First-principles data

Within r2SCAN meta-GGA, carbon at the oxygen position neighboring magnesium at the hafnium position (CO–MgHf) in baddeleyite-type HfO₂ (charge -2, at a 3-fold site of O, C1 symmetry, atom: the defect's C, with 1 O and 3 Hf as neighbours) is found to have a largest eigenvalue of the on-site force-constant matrix (all other atoms held fixed) of 24.9 eV/Å², a self-force constant along the middle principal axis with the rest of the lattice frozen of 10.7 eV/Å² and a smallest eigenvalue of the on-site force-constant matrix with all other atoms held fixed of 8.67 eV/Å². Within r2SCAN meta-GGA, boron at the silicon position neighboring antisite carbon on the silicon sublattice (BSi–CSi) in 4H-SiC (4H polytype, charge +1, C1 symmetry, atom: the defect's B, with 3 C as neighbours) (remark: the structure may be metastable in r2SCAN; the structure changed as it relaxed; further local modes may be missing) is found to have a largest eigenvalue of the on-site force-constant matrix (all other atoms held fixed) of 23.1 eV/Å², a self-force constant along the middle principal axis with the rest of the lattice frozen of 22.7 eV/Å² and a smallest eigenvalue of the on-site force-constant matrix with all other atoms held fixed of 14.2 eV/Å². Within r2SCAN meta-GGA, aluminum at the gallium position neighboring a nitrogen interstitial (Al_Ga–Nᵢ) in wurtzite GaN (#186) (charge -1, C1 symmetry, atom: the defect's N, with 1 N, 2 Ga and 1 Al as neighbours) is found to have a largest eigenvalue of the on-site force-constant matrix (all other atoms held fixed) of 45.3 eV/Å², a self-force constant along the middle principal axis with the rest of the lattice frozen of 20.4 eV/Å² and a smallest eigenvalue of the on-site force-constant matrix with all other atoms held fixed of 8.38 eV/Å². An interstitial carbon atom neighboring an interstitial nitrogen atom (Cᵢ–Nᵢ) in Si-I (charge -1, Cs symmetry, atom: the defect's N, with 3 Si as neighbours) was studied in r2SCAN meta-GGA, where its largest eigenvalue of the on-site force-constant matrix (all other atoms held fixed) equals 47.7 eV/Å², its self-force constant along the middle principal axis with the rest of the lattice frozen equals 20.2 eV/Å² and its smallest eigenvalue of the on-site force-constant matrix with all other atoms held fixed equals 4.07 eV/Å². Carbon at the oxygen position neighboring magnesium at the silicon position (CO–MgSi) in alpha-quartz SiO₂ (#154) (charge +1, C1 symmetry, atom: the defect's C, with 2 O and 1 Si as neighbours) was studied in r2SCAN meta-GGA, where its largest eigenvalue of the on-site force-constant matrix (all other atoms held fixed) equals 44.7 eV/Å², its self-force constant along the middle principal axis with the rest of the lattice frozen equals 24.3 eV/Å² and its smallest eigenvalue of the on-site force-constant matrix with all other atoms held fixed equals 7.10 eV/Å². Within r2SCAN meta-GGA, silicon at the aluminum position neighboring an interstitial hydrogen atom (Si_Al–Hᵢ) in α-Al₂O₃ (#167) (charge 0, C1 symmetry, atom: the defect's Si, with 1 H and 5 O as neighbours) (remark: the structure may be metastable in r2SCAN) is found to have a largest eigenvalue of the on-site force-constant matrix (all other atoms held fixed) of 52.3 eV/Å², a self-force constant along the middle principal axis with the rest of the lattice frozen of 18.5 eV/Å² and a smallest eigenvalue of the on-site force-constant matrix with all other atoms held fixed of 16.8 eV/Å². Tantalum at the zirconium position neighboring an interstitial hydrogen atom (Ta_Zr–Hᵢ) in m-ZrO₂ (charge 0, C1 symmetry, atom: the defect's H, with 1 Ta, 2 O and 1 Zr as neighbours) was studied in r2SCAN meta-GGA, where its largest eigenvalue of the on-site force-constant matrix (all other atoms held fixed) equals 13.0 eV/Å², its self-force constant along the middle principal axis with the rest of the lattice frozen equals 5.61 eV/Å², its smallest eigenvalue of the on-site force-constant matrix with all other atoms held fixed equals 3.49 eV/Å² and its harmonic zero-point energy difference (H minus D) equals 73 meV. Nitrogen at the oxygen position (NO) in ordered Hf₀.₅Zr₀.₅O₂ (#7) (polar orthorhombic phase, Hf and Zr in alternate (001) planes, charge +3, at a 3-fold site of O, C1 symmetry, atom: the defect's N, with 2 O, 1 Zr and 2 Hf as neighbours) was studied in r2SCAN meta-GGA (remark: the structure may be metastable in r2SCAN), where its largest eigenvalue of the on-site force-constant matrix (all other atoms held fixed) equals 32.9 eV/Å², its self-force constant along the middle principal axis with the rest of the lattice frozen equals 24.9 eV/Å² and its smallest eigenvalue of the on-site force-constant matrix with all other atoms held fixed equals 11.6 eV/Å².